Within r²SCAN, the point defect Ru<sub>i</sub> in Ta<sub>4</sub>N<sub>3</sub> (space group No. 139) (chemically ordered alloy) (remark: not checked against measurements) is found to have a solution energy (against bulk Ru) of 6.05 eV.
an extra Mn atom in amorphous SiO2 (charge +1, Fermi level at mid-gap, mean over cells' lowest sites) was studied in r²SCAN (remark: not checked against measurements; a learned potential made the glass), where its solution energy (against bulk Mn) equals 1.94 eV and its solution energy (against a free Mn atom) equals -1.28 eV.
Ag on Ti's site in TiC (space group Fm-3m) was studied in PBEsol on r2SCAN geometries (remark: not checked against measurements), where its solution energy (against bulk Ag and bulk Ti) equals 7.42 eV.
The point defect W<sub>Ta</sub> in TaTiN<sub>2</sub> (space group No. 141) (chemically ordered alloy) was studied in RPBE on r2SCAN geometries (remark: not checked against measurements), where its solution energy (against bulk W and bulk Ta) equals 2.08 eV.
The point defect Pt<sub>Al</sub> in Al<sub>2</sub>Cu (space group No. 140) (rich conditions defined by equilibrium with the elemental solids or by vacancy formation energies falling to zero, other intermetallic or compound phases disregarded) was studied in PBEsol on r2SCAN geometries (remark: not checked against measurements), where its solution energy (Cu-rich, Pt from bulk Pt) equals -1.00 eV and its solution energy (Al-rich, Pt from bulk Pt) equals -0.74 eV.
One HF molecule in SiN:H (amorphous, H content 20 at.%, model Si<sub>44</sub>N<sub>62</sub>H<sub>26</sub>) (lowest-energy site in one cell, centered 2.12 Å from the nearest atom of the pristine glass, shortest contact H–N 1.61 Å) was studied in PBE0-D3(BJ) on r2SCAN+rVV10 geometries (remark: not checked against measurements; the glass is a bond-switching model; for the intact gas, which may also react with the glass), where its solution energy (from the free gas, negative if bound) equals -0.69 eV.
Interstitial F in Ag (space group Fm-3m) (most stable site, F next to 6 Ag, F taken from HF with release of H2) was studied in r²SCAN (remark: not checked against measurements), where its solution energy (without zero-point energy) equals 1.57 eV and its solution energy (with zero-point energy) equals 1.50 eV.
Within PBEsol on rescaled r2SCAN geometries, the point defect B<sub>i</sub> in AlCo (space group No. 221) (B incorporated from B<sub>2</sub>H<sub>6</sub> with loss of H<sub>2</sub>, at its preferred site coordinated to 2 Co and 4 Al) (remark: not checked against measurements; run without spin, though r2SCAN would give the crystal moments) is found to have a solution energy (without zero-point energy) of 3.26 eV and a solution energy (with zero-point energy from r2SCAN) of 2.97 eV.
Within r2SCAN+rVV10 on r2SCAN geometries, an Ge atom dissolved interstitially in amorphous InGaZnO<sub>4</sub> (q = +4 e, Fermi level in mid-gap, arithmetic mean over the global-minimum sites of the cells) (remark: not checked against measurements; a learned potential made the glass) is found to have a solution energy (against bulk Ge) of -3.96 eV and a solution energy (against a free Ge atom) of -8.02 eV.
S bound to the Ir vacancy in AlIr (space group No. 221) (S neighboring 8 Al and 1 Ir, vacancy creation included, reference states: S<sub>2</sub>(g) for added S, elemental iridium for removed Ir) was studied in PBEsol on rescaled r2SCAN geometries (remark: not checked against measurements; the real crystal is probably full of vacancies, unlike this ideal one), where its solution energy (without zero-point energy) equals 2.44 eV and its solution energy (with zero-point energy from r2SCAN) equals 2.46 eV.
Within RPBE on r2SCAN geometries, an Ti atom dissolved interstitially in amorphous MoN (inserted into the largest voids, then relaxed, average over sites) (remark: not checked against measurements; a learned potential made the glass) is found to have a solution energy (against bulk Ti) of -1.77 eV.
Within r2SCAN on r2SCAN+rVV10 geometries, one CO molecule in a-SiC:H with 42 at.% H (modeled as Si<sub>40</sub>C<sub>44</sub>H<sub>60</sub>) (lowest-energy site in one cell, centered 2.28 Å from the nearest atom of the pristine glass, shortest contact C–H 2.24 Å) (remark: not checked against measurements; the glass is a bond-switching model; for the intact gas, which may also react with the glass) is found to have a solution energy (from the free gas, negative if bound) of 0.28 eV.
O trapped at a vacancy of C in TaC (space group Fm-3m) (O next to 6 Ta, including the vacancy's formation, O taken from H2O with release of H2, removed C referred to the pure element) was studied in r2SCAN+rVV10 on rescaled r2SCAN geometries (remark: not checked against measurements), where its solution energy (without zero-point energy) equals -0.05 eV and its solution energy (with zero-point energy from r2SCAN) equals -0.30 eV.
One NO molecule in amorphous SiO2 (at one cell's lowest site, centred 2.97 Å from the nearest atom of the undisturbed glass, closest contact N to O 2.87 Å) was studied in PBE0-D3(BJ) on r2SCAN+rVV10 geometries (remark: not checked against measurements; a learned potential made the glass; the search can miss sites where the gas takes an electron or reacts), where its solution energy (from the free gas, negative if bound) equals -0.23 eV.
Within RPBE on r2SCAN geometries, the point defect Na<sub>i</sub> in Ti<sub>5</sub>Si<sub>3</sub> (space group No. 193) (remark: not checked against measurements) is found to have a solution energy (against bulk Na) of 3.71 eV.
an Rh atom dissolved interstitially in amorphous Al<sub>2</sub>O<sub>3</sub> (q = -1 e, Fermi level in mid-gap, arithmetic mean over the global-minimum sites of the cells) was studied in r2SCAN+rVV10 on r2SCAN geometries (remark: not checked against measurements; a learned potential made the glass), where its solution energy (against bulk Rh) equals 3.85 eV and its solution energy (against a free Rh atom) equals -1.94 eV.
Within r2SCAN+rVV10 on rescaled r2SCAN geometries, interstitial O in AuAl2 (space group Fm-3m) (most stable site, O next to 2 Al, O taken from O2 gas) (remark: not checked against measurements) is found to have a solution energy (without zero-point energy) of -1.91 eV and a solution energy (with zero-point energy from r2SCAN) of -1.88 eV.
Within r2SCAN on r2SCAN+rVV10 geometries, one triplet O2 molecule in amorphous SiO2 with one OH group to six Si (modelled as Si36O75H6) (at one cell's lowest site, centred 3 Å from the nearest atom of the undisturbed glass, closest contact O to O 2.97 Å) (remark: not checked against measurements; the glass is a bond-switching model; the search can miss sites where the gas takes an electron or reacts) is found to have a solution energy (from the free gas, negative if bound) of -0.09 eV.
Within HSE06 on r2SCAN geometries, an extra Zn atom in amorphous SiO2 of low density (charge 0, mean over cells' lowest sites) (remark: not checked against measurements; the glass is a bond-switching model) is found to have a solution energy (against a free Zn atom) of 0.00 eV.
Within optB86b-vdW on r2SCAN geometries, the point defect Al<sub>Ti</sub> in Ti<sub>3</sub>SiC<sub>2</sub> (space group No. 194) (most favorable crystallographically distinct site) (remark: not checked against measurements) is found to have a solution energy (against bulk Al and bulk Ti) of 2.27 eV.
Interstitial Si in TiN (space group Fm-3m) was studied in r²SCAN (remark: not checked against measurements), where its solution energy (against bulk Si) equals 8.39 eV.
B bound to the Os vacancy in AlOs (space group No. 221) (B with 7 Os and 1 Al neighbors, one Al leaving its site to form the antisite Al_Os, incl. vacancy formation, μ_B from B<sub>2</sub>H<sub>6</sub> consumed and H<sub>2</sub> released, μ_Os from pure Os) was studied in r2SCAN+rVV10 on rescaled r2SCAN geometries (remark: not checked against measurements), where its solution energy (without zero-point energy) equals 1.94 eV and its solution energy (with zero-point energy from r2SCAN) equals 1.55 eV.
Al on Ta's site in TaN (space group P-6m2) was studied in RPBE on r2SCAN geometries (remark: not checked against measurements), where its solution energy (against bulk Al and bulk Ta) equals 2.33 eV.
Within r2SCAN on r2SCAN+rVV10 geometries, one HF molecule in hydrogen-free silicon oxycarbide glass with 9 atomic percent carbon (simulated as Si<sub>42</sub>C<sub>10</sub>O<sub>64</sub>) (lowest-energy site in one cell, centered 2.62 Å from the nearest atom of the pristine glass, shortest contact H–O 1.69 Å) (remark: not checked against measurements; the glass is a bond-switching model; for the intact gas, which may also react with the glass) is found to have a solution energy (from the free gas, negative if bound) of -0.42 eV.